compound  space group  case  method  remark  result
tetragonal perovskite SrSnO3  -  -  r2SCAN meta-GGA  -  distance between the nearest tin and oxygen atoms 2.05 Å; distance between the nearest strontium and oxygen atoms 2.60 Å
type-II clathrate Ge  Fd-3m  interstitial Ge, in the growth that favours it most  r2SCAN with HSE06 band edges  further charges may be stable  defect formation energy at mid-gap 1.85 eV
monoclinic BaTe4O9  No. 15  La(Ba) center  HSE06 hybrid DFT  -  (-/+) level relative to the valence band maximum 3.20 eV; (-/+) level's depth below the conduction band minimum 1.10 eV
zinc-blende GaAs  F-43m  O on As's site next to a vacancy of As  HSE06 hybrid DFT  the host may rearrange around O_As–v_As(+2); the host may rearrange around O_As–v_As(0); O_As–v_As can rearrange into a lower defect  (0/2+) level relative to the valence band maximum 0.41 eV; (0/2+) level's depth below the conduction band minimum 0.93 eV
orthorhombic La6PtAg5(001) surface  No. 65  outermost layer a half layer of Ag, subsurface 3 La  r2SCAN meta-GGA  -  directionally averaged tensile surface stress 0.5 N/m
orthorhombic Mn2SnS4(010) surface  No. 65  outermost layer a half layer of SnS2, subsurface Mn2S2  r2SCAN meta-GGA  -  local moment on the manganese atoms nearest the surface 4.30 Bohr magnetons
CrF4  C2/c  (100) surface, ending in F over F and CrF, from the bulk band edges  r2SCAN+U+rVV10  -  VBM depth below vacuum 9.4 eV
rhombohedral ordered CdTe0.75Se0.25  No. 160  F(Te) center, 3a site at x = 0, y = 0, z = 0.94, growth conditions giving the lowest defect formation energy  r2SCAN+rVV10 with HSE06 band edges  -  defect formation energy at the valence band maximum (q = +1) 0.41 eV; defect formation energy at the valence band maximum (q = -1) 2.54 eV